Calculations on the (100) surface of MnZn2N3 (space group Cmc21) (14.1 Å film) with PBEsol+DMFT (remark: not the ground state) yield a largest long-lived d-shell local moment in the paramagnetic state of 1.785 μ_B and a maximum instantaneous local moment of a d shell of 2.368 μ_B. With r2SCAN meta-GGA, we obtain for W substituting for Ta in Zr2TaRh (space group P4/mmm) (1 in 8) a ΔE$_{sub}$ of 0.08 eV. With PET-MAD-S 1.6 (machine-learned potential), we obtain for AuAlS2 (space group P2/c) an average volume per atom of 18.8 A^3/atom. With HSE06 hybrid DFT, we obtain for NaAlSnPbO6 (space group R3) a formation enthalpy of -1.80 eV atom⁻¹. With r²SCAN+D3(BJ), we obtain for a freestanding sheet of orthorhombic ScTeI (space group Pmmn) (3 layers) a cleavage energy E$_{cl}$ of 0.25 J/m². Calculations on a substitutional hydrogen impurity at the nitrogen site (HN) (site 1 of 3) in hexagonal Nb$_{2}$HfN$_{3}$ (space group P$\bar{6}$m2) (1 in 24) with HISS yield a DOS near E$_{F}$ (about ±0.4 eV) of 0.218 states/eV per atom. With DFT (PBEsol), we obtain for a substitutional rhenium impurity at the zinc site (ReZn) in ilmenite-type zinc metagermanate (space group R$\bar{3}$) (1 in 8) a ΔE$_{sub}$ of 4.87 eV. Calculations on the (001) surface plane of monoclinic Pd$_{5}$Ti$_{2}$ (space group C2/c) (10.6 Å film) with r²SCAN-L (remark: doubtful: it includes the strain energy of another functional's geometry) yield a surface energy σ of 1.72 J/m². Calculations on the (100) surface plane of tetragonal Nb$_{8}$Ta (space group I4/mmm) (9.8 Å film) with SevenNet-l3i5 (machine-learned potential) yield a surface energy σ of 2.21 J/m². Calculations on Cd3Zn2Se2Te3 (space group Imm2) with DFT (PBEsol) yield a hole effective mass (harmonic mean over directions) of 0.150 m₀, a Voigt–Reuss–Hill shear modulus of 17.45 GPa, a Young's modulus (Voigt–Reuss–Hill average) of 46.77 GPa, a VRH Poisson's ratio of 0.340 and a polycrystalline longitudinal sound velocity of 3.537 km/s. Calculations on the neutral oxygen self-interstitial (O$_{\mathrm{i}}$) in scheelite-type barium tungstate (24-atom cell) with r2SCAN meta-GGA yield a largest displacement magnitude among host-lattice atoms of 0.803 Å. Calculations on the (110) surface plane of monoclinic SnPd$_{5}$ (space group C2/m) (10.8 Å film) with MS1 yield a DOS near E$_{F}$ (about ±0.2 eV) of 0.788 states/eV per atom. With Stillinger-Weber (force field), we obtain for tetragonal Zn$_{5}$S$_{2}$Te$_{3}$ (space group I$\bar{4}$m2) a compression modulus of 77 GPa. Calculations on monoclinic LuCl$_{2}$Br (space group C2/m) with PET-MAD-S 1.6+D3(BJ) (machine-learned potential) yield an average volume per atom of 29.9 A^3/atom. Calculations on In8Ge2Sb4SeS (space group Amm2) with r2SCAN meta-GGA yield a theoretical bandgap energy of 0.00 eV. With MACE-MPA-0 (machine-learned potential), we obtain for a neutral Zr-on-Al antisite in ZrAgAl (space group P31m) (27-atom cell, from the pure elements) an E$_{f}$ of 1.46 eV. Calculations on the (100) surface plane of orthorhombic PdYAs (space group Pnma) (3.5 Å film) with r²SCAN+D3(BJ)-ATM yield an ionization energy of 2.38 eV. Calculations on a neutral nickel-on-ruthenium antisite defect (NiRu) in tetragonal RuNiLaGe$_{2}$ (space group I$\bar{4}$m2) (25-atom cell, from the pure elements) with r²SCAN+rVV10 yield an E$_{f}$ of -0.01 eV. With DFT-LDA, we obtain for the (11$\bar{2}$0) surface plane of rhombohedral AlGaAsSb (space group R3m) (10.4 Å film) a CBM depth below vacuum of 4.32 eV. With rVV10, we obtain for a freestanding sheet of monoclinic Pt$_{2}$IrS$_{6}$ (space group C2/m) (1 layer) an electron work function of 6.16 eV. Calculations on a substitutional copper impurity at the palladium site (CuPd) in tetragonal Ag$_{3}$PdHf$_{2}$ (space group P4mm) (1 in 4) with r2SCAN meta-GGA yield a ΔE$_{sub}$ of 1.28 eV. Calculations on orthorhombic Ni$_{8}$Y$_{2}$SiGe (space group Immm) with PET-OMat-S (machine-learned potential) yield a compression modulus of 147 GPa. With r2SCAN meta-GGA, we obtain for the (110) surface plane of L21 AlTiZr$_{2}$ (9.5 Å film) a net magnetization of 0.42 μ_B/atom. Calculations on the (010) surface plane of monoclinic AlCoLa (space group P2$_{1}$/c) (8.8 Å film) with HSE06 hybrid DFT (remark: doubtful: it includes the strain energy of another functional's geometry) yield a surface energy σ of 1.06 J/m².